## BaSrCu$_2$Si$_2$ in P$\bar{6}$m2, hexagonal, using the BaSrAu$_2$Si$_2$ cell parameters
GGA-PBEsol results
average DOS within approximately ±0.4 eV of the Fermi level: 0.705 states/eV per atom

## CaNi$_2$Pd$_2$Al$_6$ in Amm2, orthorhombic
r2SCAN+rVV10 results
average DOS within approximately ±0.4 eV of the Fermi level: 0.362 states/eV per atom

## AgMnTiS$_4$ in Imma, orthorhombic, (001) in-plane biaxial strain of -1.5%
r²SCAN results
average DOS within approximately ±0.4 eV of the Fermi level: 0.206 states/eV per atom
maximum local spin moment: 3.791 Bohr magnetons
E$_{strained}$ − E$_{unstrained}$: 1.944 meV/atom
avg. in-plane stress (+ = tension): -1.147 GPa

## Pb$_5$Si$_4$C$_3$ in Pm, monoclinic, under 1 GPa
mTASK results
average DOS within approximately ±0.4 eV of the Fermi level: 0.202 states/eV per atom

## HfZr$_2$Pt$_4$Ge$_4$ in Immm, orthorhombic
HISS results
average DOS within approximately ±0.4 eV of the Fermi level: 0.201 states/eV per atom

## NbW2AlC2 in P63/mmc, on the lattice of ZrW2AlC2
GGA-PBEsol results
remark: doubtful: the average over energy may be far from the value at the Fermi level itself, and can even change the other way
average DOS within approximately ±0.4 eV of the Fermi level: 0.530 states/eV per atom

## NbW$_3$Se$_6$Te$_2$ in P$\bar{6}$m2, hexagonal
HSE06+D3(BJ) results
average DOS within approximately ±0.4 eV of the Fermi level: 0.214 states/eV per atom

## Gd$_2$Ni$_8$SnGe in Immm, orthorhombic
r²SCAN results
average DOS within approximately ±0.4 eV of the Fermi level: 0.694 states/eV per atom
spin polarization ratio near the Fermi energy: 5.56 %
maximum local spin moment: 7.082 Bohr magnetons

## MoVPt2Te8 in P2
GGA-PBEsol results
remark: doubtful
average DOS within approximately ±0.4 eV of the Fermi level: 0.476 states/eV per atom
spin polarization ratio near the Fermi energy: 0.08 %
maximum local spin moment: 1.395 Bohr magnetons

## YPtSiGe in C2/m, monoclinic
r²SCAN results
average DOS within approximately ±0.4 eV of the Fermi level: 0.293 states/eV per atom

## HfZr$_3$Co$_4$Ni$_4$In$_4$ in P$\bar{4}$3m, cubic
LDA results
average DOS within approximately ±0.4 eV of the Fermi level: 0.868 states/eV per atom
spin polarization ratio near the Fermi energy: -7.06 %
maximum local spin moment: 0.467 Bohr magnetons

## Pd$_2$Sn in Cmc2$_1$, orthorhombic
HSEsol results
average DOS within approximately ±0.4 eV of the Fermi level: 0.317 states/eV per atom

## Ba2Mg4Ni2ZnCd in P4mm, on the lattice of Ba2Mg4Au2ZnCd
r2SCAN+rVV10 results
remark: doubtful
average DOS within approximately ±0.4 eV of the Fermi level: 0.672 states/eV per atom

## CuPdAu$_7$ in P$\bar{3}$1m, trigonal
r²SCAN results
average DOS within approximately ±0.4 eV of the Fermi level: 0.327 states/eV per atom

## Rh2AgGe in P4/mmm, P4/mmm order with 67% unlike pairs
GGA-PBEsol results
average DOS within approximately ±0.4 eV of the Fermi level: 0.702 states/eV per atom
energy difference ΔE with respect to the Fm$\bar{3}$m ordered configuration: 66.56 meV/atom

## Fe3B in I-42m, -2.4% biaxial strain in the (100) plane
MVS results
average DOS within approximately ±0.4 eV of the Fermi level: 0.528 states/eV per atom
spin polarization ratio near the Fermi energy: -34.84 %
maximum local spin moment: 2.502 Bohr magnetons